Calculated properties

Crystal  Case  Functional  Remark  In-plane stress along the cell's 5.19 Å edge (of the equally strained bulk crystal, positive if tensile) [GPa]  In-plane stress perpendicular to the cell's 5.19 Å edge (of the equally strained bulk crystal, positive if tensile) [GPa]  In-plane shear stress magnitude along the cell's 5.19 Å edge (of the equally strained bulk crystal) [GPa]
a free-standing (001) film of 6 cation layers cut from polar orthorhombic (Pca21) Hf0.5Zr0.5O2  polar axis c, Hf and Zr in alternate planes, at +3% biaxial strain, bare, faces named by its polarization as cut  r2SCAN+rVV10  not checked against measurements  12.70  10.90  0.05